We ran vdW-DF2 on the (10-10) trigonal cesium tin(IV) chloride surface (space group P-3m1) (18.7 Å thick film) (remark: doubtful: it includes the strain energy of another functional's geometry) and found that its surface energy is 0.19 J/m².
When the (010) orthorhombic Sc2S2Te surface (space group Immm) (10.1 Å thick film) is calculated with r²SCAN+SOC (remark: doubtful: it includes the strain energy of another functional's geometry), the surface energy is 0.40 J/m².